First-principles data

SnAu5 (R32), -3% (0001) biaxial strain | GGA-PBEsol (remark: doubtful: the k-mesh, or the interpolation on it, may be too coarse) | near-Fermi-level density of states (DOS, window half-width ≈ 0.2 eV): 0.273 states/eV per atom | E(ε) − E(0): 23.98 meV/atom
AlZnSr6 (Fmmm) | MACE-MPA-0 (machine-learned potential) | mean atomic volume: 41.7 Å3/atom
AgPd3Nb2 (P4mm) | GGA-PBEsol | computed bandgap: 0.00 eV
MoNb4Hf4 (I4/mmm), +2.4% strain along the [100] axis, no transverse cell relaxation | r²SCAN | avg. NN distance rNN: 2.820 Å | minimum distance from Mo to its nearest neighbors: 2.832 Å | largest Mo–ligand distance in the first coordination shell: 2.832 Å